## V2AlC (space group P63/mmc), B trapped at a vacancy of V, B next to 3 C
r²SCAN results
lowest of the three local vibrational mode energies of B (host atoms fixed): 56 meV
intermediate ħω of the three localized B modes in a rigid host lattice: 82 meV
energy of the highest of the three local vibrational modes of B in a frozen host lattice: 82 meV